| Formula | Symmetry | Case | Method | Remark | Result |
|---|---|---|---|---|---|
| HfZrO4 | Pc | +1% uniaxial strain along [100] | PBE0@PBE | - | theoretical VBM–CBM gap 6.4 eV |
| InBiFe2O6 | R3 | - | revTPSS | doubtful: it includes the strain energy of another functional's geometry | E_form -1.3 eV atom⁻¹ |
| VCr2AlO6 | R3 | -2% biaxial strain in the (0001) plane | HSEsol | not the ground state | largest single-site spin moment (m_max) 2.469 Bohr magnetons |
| CdCuO2 | P4/mmm | - | revPBE | - | electronic density of states near the Fermi level (within about 0.2 eV) 0.593 states/eV per atom; Fermi velocity averaged over the Fermi surface 3.435 10⁵ m/s |